Calculations on GeSi7C8 in F-43m with HSE06 yield a calculated band gap E_g of 2.31 eV.